Computed values

| Crystal | Symmetry | Case | Theory | Result |
|---|---|---|---|---|
| Cu5Ga | Cmmm | - | PBEsol | D(E) averaged from about 0.2 eV below to about 0.2 eV above EF 0.319 states/eV per atom |
| NbNiGe | P4/nmm | - | r2SCAN | D(E) averaged from about 0.2 eV below to about 0.2 eV above EF 0.812 states/eV per atom; Drude ħω_p (rms average over x, y and z) 3.740 eV; in-plane Drude plasma frequency 3.059 eV; intraband plasma frequency ωp (E ∥ c) 4.821 eV; direction-averaged ρλ 11.99 10⁻¹⁶ Ω m²; ρ0λ within the basal plane 17.14 10⁻¹⁶ Ω m² |
| VCuN | P4/nmm | at 12 GPa | PBEsol | D(E) averaged from about 0.2 eV below to about 0.2 eV above EF 0.506 states/eV per atom |
| Zr6AlC | R-3 | in the Zr6AlO lattice | mBEEF | D(E) averaged from about 0.2 eV below to about 0.2 eV above EF 0.951 states/eV per atom |